Computed values

Pm-3m KNiF3(110) on F-43m GaN(110) by r2SCAN+rVV10 with HSE06 band edges => valence band offset (KNiF3 relative to GaN) -2.30 eV, conduction band offset (KNiF3 relative to GaN) 0.94 eV
Ga in place of Si at the interface of SiO2 on Si(001), abrupt model, 0.42×10¹⁴ per cm² by DFT-r2SCAN (remark: a nearly equal site gives another shift; includes band bending; an idealized interface; this method failed its lab check) => upward shift of the SiO2 band edges relative to silicon caused by the dopant 0.14 eV
a-HfO2 with a largely disordered Lu metal gate, interfacial oxygen 7 nm⁻² by r2SCAN with HSE06 band edges (remark: a learned potential made the glass; doubtful) => hole injection barrier 4.578 eV
delafossite PtCoO2 (01-12) contact on half-Heusler NbFeSb (110) by r2SCAN+rVV10 with HSE06 band edges (remark: this method failed a lab check: a barrier's change between two metals on one substrate) => electron injection barrier 0.67 eV, hole injection barrier 0.59 eV